trigonal potassium gold sulfide KAu<sub>3</sub>S<sub>2</sub> (#164)
functional: DD-RSH-CAM with spin-orbit coupling
theoretical E<sub>g</sub>: 2.79 eV

monoclinic samarium cobalt hafnium oxide Sm<sub>2</sub>CoHfO<sub>6</sub> (#14)
functional: r²SCAN+U+rVV10
ρ: 8.43 g/cm³
energy above the lowest-energy combination of other phases: -2 meV per atom

monoclinic Ga<sub>2</sub>Si<sub>2</sub>O<sub>7</sub> (#14)
functional: r2SCAN meta-GGA
shear modulus G: 71 GPa
Young modulus: 181 GPa

orthorhombic zirconium germanide ZrGe (#63)
functional: r2SCAN meta-GGA
ρ: 7.25 g/cm³
energy above the lowest-energy combination of other phases: 12 meV per atom
atomization energy per atom: 5.65 eV/atom
DOS(E<sub>F</sub>): 0.29 per eV per atom

La3O4 (P-3m1)
functional: r2SCAN meta-GGA
shear modulus G: 32 GPa
Young modulus: 87 GPa

hexagonal LaNi<sub>2</sub>Ir<sub>3</sub> intermetallic (#191), (0001) surface plane, treated as non-magnetic
functional: r2SCAN meta-GGA
WF: 3.13 eV

(100)-oriented monoclinic strontium niobium selenide SrNb<sub>2</sub>Se<sub>4</sub> surface (#11)
functional: r²SCAN+rVV10
γ<sub>surf</sub>: 0.72 J/m2

rhombohedral Ba<sub>2</sub>Pt<sub>3</sub>Ag<sub>6</sub>Cd<sub>8</sub> intermetallic (#166), (11-20) surface plane
functional: r2SCAN meta-GGA
γ<sub>surf</sub>: 0.77 J/m2

monoclinic RbCa<sub>2</sub>Th<sub>2</sub>Ti<sub>4</sub>VO<sub>16</sub> (#15)
functional: r2SCAN meta-GGA
shear modulus G: 51 GPa
Young modulus: 134 GPa

YSc3Rh4Te4 (P-43m), (100) surface
functional: HSE06, as a correction to r²SCAN+rVV10
remark: about 0.3 eV less on a face of like energy
HSE06 E<sub>vac</sub> − E<sub>VBM</sub> at the most stable surface: 3.72 eV
HSE06 electron affinity: 2.68 eV

BeInAl2AsSe4 (P1)
functional: HSE06 hybrid DFT
theoretical minimum vertical gap between the valence and conduction bands: 2.95 eV
theoretical band gap with SOC: 2.85 eV

(100)-oriented monoclinic AuSc<sub>31</sub>Se<sub>32</sub>S<sub>16</sub> surface (#12)
functional: r2SCAN meta-GGA
γ<sub>surf</sub>: 1.18 J/m2

K3PtO4 (P2/c)
functional: r2SCAN meta-GGA
heat of formation: -1.16 eV/atom

monoclinic nickel copper germanide NiCu<sub>26</sub>Ge<sub>3</sub> (#6)
functional: DFT (PBEsol)
shear modulus G: 50 GPa
Young modulus: 136 GPa

(110)-oriented orthorhombic cesium titanium sulfide Cs<sub>3</sub>TiS<sub>3</sub> surface (#64)
functional: r2SCAN meta-GGA
γ<sub>surf</sub>: 0.27 J/m2

Al3(CN2)3N (R3), (02-21) surface
functional: r2SCAN meta-GGA
γ<sub>surf</sub>: 0.81 J/m2

orthorhombic sodium manganese iron oxide NaMn<sub>2</sub>FeO<sub>6</sub> (#62)
functional: PBE0
theoretical minimum vertical gap between the valence and conduction bands: 3.68 eV
ρ: 4.72 g/cm³

orthorhombic titanium boride Ti<sub>3</sub>B<sub>4</sub> (#71)
functional: r2SCAN meta-GGA
cell volume per atom: 9.7 Å³ per atom

cubic silver niobium oxide Ag<sub>3</sub>Nb<sub>4</sub>O<sub>12</sub> (#204)
functional: r2SCAN meta-GGA
remark: the magnetic order is undecided
maximum local magnetic moment: 0.18 μB
saturation magnetisation μ_0M_s: 0.05 T
energy change from FM to the most stable non-FM ordering: 2 meV per magnetic atom

hexagonal Hf<sub>7</sub>B<sub>10</sub>N<sub>2</sub> (#187)
functional: r2SCAN meta-GGA
shear modulus G: 224 GPa
Young modulus: 522 GPa

MgRhCd (Cmcm)
functional: DFT-LDA
heat of formation: -0.29 eV/atom

EuSc22HfTe12Se24 (Pmm2, No. 25)
functional: r²SCAN+rVV10
ρ: 4.89 g/cm³
energy above the lowest-energy combination of other phases: 49 meV per atom
atomization energy per atom: 5.02 eV/atom

monoclinic NiGe(OH)<sub>6</sub> (#4)
functional: r²SCANh
theoretical E<sub>g</sub>: 5.11 eV

tetragonal cadmium titanium nitride Cd<sub>4</sub>Ti<sub>8</sub>N<sub>7</sub> (#99)
functional: r2SCAN meta-GGA
cell volume per atom: 12.6 Å³ per atom